[HSE06 on r2SCAN+rVV10 geometries] wurtzite Al0.75Sc0.25N with 12.5% Gd on the cation sublattice, stress-free, one quasi-random Al30Sc12Gd6N48 cell, lowest unconstrained path found for polarization reversal in 48 formula units (remark: not checked against measurements): switching barrier = 44.6 meV per formula unit
[r2SCAN+rVV10] Ge-doped polar orthorhombic (Pca2_1) ZrO2 with Ge on 6.25% of the cation sites and uncompensated vacancies on 1.56% of the O sites, stress-free, one quasi-random Zr30Ge2O63 cell, uniform polarization reversal through the tetragonal structure (remark: not checked against measurements): switching barrier = 22.5 meV per formula unit, energy of the reversed state relative to the start, with the dopants left in place = 20.7 meV per formula unit, spontaneous polarization (half the charge switched along c) = 41.2 μC/cm²
[r2SCAN meta-GGA] Pca2₁ Hf0.5Zr0.5O2 with 3.12% Ti on the cation sites, stress-free, one quasi-random Zr16Hf15TiO64 cell, uniform polarization reversal with the polar and spacer layers swapping roles (remark: not checked against measurements; another path to the same state is lower): switching barrier = 60.6 meV per formula unit
[DFT (PBEsol)] polar orthorhombic (Pca21) Hf0.5Zr0.5O2 with Ga on 6.25% of the cation sites and compensating vacancies on 1.56% of the O sites, (001) film at +1% biaxial strain, one quasi-random Hf15Zr15Ga2O63 cell, uniform polarization reversal through the tetragonal structure (remark: not checked against measurements; the tetragonal structure is distorted): switching barrier = 39.3 meV per formula unit, energy of the reversed state relative to the start, with the dopants left in place = 29.9 meV per formula unit, spontaneous polarization (half the charge switched along c) = 42.2 μC/cm²
[DFT (PBEsol)] Ga- and Ta-codoped o-ZrO2 (Pca2₁), Ga at 6.25% and Ta at 6.25% of the cation sublattice, stress-free, one quasi-random Zr28Ga2Ta2O64 cell, lowest unconstrained path found for polarization reversal in 32 formula units (remark: not checked against measurements): switching barrier = 20.7 meV per formula unit
[DFT (PBEsol)] polar orthorhombic (Pca21) HfO2 with Sc on 3.12% of the cation sites and F on 1.56% of the anion sites, stress-free, one quasi-random Hf31ScO63F cell, uniform polarization reversal through the tetragonal structure (remark: not checked against measurements): switching barrier = 80.3 meV per formula unit, energy of the reversed state relative to the start, with the dopants left in place = 3.3 meV per formula unit, spontaneous polarization (half the charge switched along c) = 53.1 μC/cm²
[DFT (PBEsol)] polar Pca2₁ orthorhombic HfO2, (101) film at 0% biaxial strain, uniform polarization reversal through the tetragonal structure (remark: not checked against measurements): switching barrier = 81.5 meV per formula unit, spontaneous polarization (half the charge switched along c) = 54.4 μC/cm²
[HSE06 on r2SCAN+rVV10 geometries] wurtzite Zn0.67Mg0.33O with uncompensated vacancies on 6.25% of the O sites, stress-free, one quasi-random Zn32Mg16O45 cell, lowest unconstrained path found for polarization reversal in 48 formula units (remark: not checked against measurements): switching barrier = 49.7 meV per formula unit
[HSE06 on r2SCAN+rVV10 geometries] polar orthorhombic (Pca21) HfO2 with La on 12.5% of the cation sites and Nb on 12.5% of the cation sites, stress-free, one quasi-random Hf24La4Nb4O64 cell, uniform polarization reversal through the tetragonal structure (remark: not checked against measurements): switching barrier = 20.0 meV per formula unit
[DFT-LDA] Pca2₁ ZrO2 with 6.25% Ce on the cation sites, stress-free, one quasi-random Zr30Ce2O64 cell, lowest unconstrained path found for polarization reversal in 32 formula units (remark: not checked against measurements): switching barrier = 25.8 meV per formula unit
[DFT (PBEsol)] 12.5 cat% Al-doped polar orthorhombic HfO2 (Pca21) with charge-compensating vacancies on 3.12% of the oxygen sites and dopants sequentially filling neighboring cation layers perpendicular to the c axis, stress-free, Hf28Al4O62 cell, uniform polarization reversal with oxygen crossing the cation planes, through Pbcm (remark: not checked against measurements): switching barrier = 118.9 meV per formula unit, energy of the reversed state relative to the start, with the dopants left in place = -0.1 meV per formula unit, spontaneous polarization (half the charge switched along c) = 73.8 μC/cm²
[DFT (PBEsol)] polar orthorhombic (Pca21) Hf0.5Zr0.5O2 with Sc on 6.25% of the cation sites and compensating vacancies on 1.56% of the O sites, (111) film at -2% biaxial strain, one quasi-random Hf15Zr15Sc2O63 cell, uniform polarization reversal through the tetragonal structure (remark: not checked against measurements): switching barrier = 34.3 meV per formula unit, energy of the reversed state relative to the start, with the dopants left in place = 3.8 meV per formula unit, spontaneous polarization (half the charge switched along c) = 53.8 μC/cm²
[HSE06 on r2SCAN+rVV10 geometries] cation–anion codoped Pca2₁ HfO2 (La on 3.12% of cation sites, F on 1.56% of anion sites), stress-free, one quasi-random Hf31LaO63F cell, uniform polarization reversal with oxygen crossing the cation planes, through Pbcm (remark: not checked against measurements): switching barrier = 188.5 meV per formula unit
[DFT-LDA] polar Pca2₁ orthorhombic ZrO2, (001) film at +3% biaxial strain, uniform polarization reversal with oxygen crossing the cation planes, through Pbcm (remark: not checked against measurements): switching barrier = 124.8 meV per formula unit, spontaneous polarization (half the charge switched along c) = 69.3 μC/cm²
[r2SCAN+rVV10] polar orthorhombic (Pca2_1) ZrO2, Ce on 6.25% of cation sites, dopants filling adjacent cation planes in turn, planes normal to the polar phase's c axis, stress-free, Zr30Ce2O64 cell, uniform polarization reversal with oxygen crossing the cation planes, through Pbcm (remark: not checked against measurements): switching barrier = 126.8 meV per formula unit, energy of the reversed state relative to the start, with the dopants left in place = -0.1 meV per formula unit, spontaneous polarization (half the charge switched along c) = 68.2 μC/cm²
[DFT (PBEsol)] wurtzite Ga0.75Sc0.25N with 25% Al on the cation sublattice, stress-free, one quasi-random Ga24Sc12Al12N48 cell, lowest unconstrained path found for polarization reversal in 48 formula units (remark: not checked against measurements): switching barrier = 79.2 meV per formula unit